Simulation summary

CaY4Mg3Al4Hf4O24 in I-4, #82 by PBEsol, at the ground state's structure → estimated energy of the trivalent cerium 5d state below the bottom of the conduction band 0.62 eV